Calculated properties

PBEsol predicts that the B step edge (close-packed, triangular microfacet) on the (111) face of Ni [Fm-3m] (no reconstruction, monolayer-high, from the (331) vicinal surface with 5.0 Å wide terraces) (remark: such dipoles came out smaller than the few measured ones) has a step-edge dipole p_step per unit cell along the step (positive if the work function drops) of 0.156 D.
r2SCAN+rVV10 on rescaled PBEsol geometries gives the step edge parallel to [1-10] between (110) terraces of Rh [Fm-3m] (no reconstruction, monolayer-high, from the (5 5 -1) vicinal surface with 9.4 Å wide terraces) (remark: run without spin, though a magnetic state lies lower; rough, as it depends on the slab's thickness; such dipoles came out smaller than the few measured ones) a step-edge dipole p_step per unit cell along the step (positive if the work function drops) of -0.060 D.
RPBE on rescaled PBEsol geometries predicts that the step running along [0-11] that results from misorientation towards (100) on the (211) surface of W [Im-3m] (no reconstruction, monolayer-high, from the (311) vicinal surface with 7.3 Å wide terraces) (remark: such dipoles came out smaller than the few measured ones) has a step-edge dipole p_step per unit cell along the step (positive if the work function drops) of 0.229 D.